Computed values

We ran r2SCAN+rVV10 on layered hexagonal (held flat) ZnO with Mg on 8.33% of the cation sites (stress-free, one quasi-random Zn44Mg4O48 cell) and found that its Bader charge of Zn (average) is 1.31 e, its Bader charge of Mg (average) is 1.74 e and its Bader charge of O (average) is -1.34 e.